DFT results

optB88-vdW on rev-vdW-DF2 geometries gives an ordered monolayer of the carboxylic acid C5H10O2 (R-COOH → RCOO* + ½ H2, R = butyl) on adsorbate-free Cu(111) surface (molecules packed at 3.64 per nm², 1 to a cell) (remark: this kind of calculation missed its lab check; such changes were mostly too negative; noisy by about 0.05 eV) a change in work function on coating of -0.87 eV.

BEEF-vdW on rev-vdW-DF2 geometries predicts that an ordered monolayer of the thiol C11H22S (R-SH → RS* + H*, R = undec-10-enyl, H* on a surface anion) on α-Al₂O₃ (surface orientation (0001), no adsorbates) (molecules packed at 3.41 per nm², 2 to a cell) (remark: this kind of calculation missed its lab check; such changes were mostly too negative) has a change in work function on coating (the step in the vacuum level, with no band bending) of 1.40 eV.